Simulation summary

| Crystal | Space group | Case | Functional | Result |
|---|---|---|---|---|
| ordered Mg0.5Cd1.5Rh2Ge | Cm | - | PET-OMat-S (machine-learned potential) | atomic volume 18.1 A^3/atom |
| HfZrNiSi3 | Amm2 | - | hybrid DFT (HSE06) | compression modulus 128 GPa |
| ordered Mg0.75Hg0.25S | P-43m | +2% (110) biaxial strain | PBEsol+D4 | elastic strain energy 5.122 meV per atom; average in-plane stress (tensile positive) 1.819 GPa |
| Li2SrBr4 | C2/m | - | PET-OMAD-S (machine-learned potential) | G_VRH 6.04 GPa; Young's modulus (Voigt–Reuss–Hill average) 15.52 GPa; ν (Hill average) 0.285; polycrystalline longitudinal elastic wave velocity vl 2.448 km s⁻¹; transverse elastic wave velocity in the polycrystal 1.342 km s⁻¹; Debye temperature from elastic constants 143.7 K |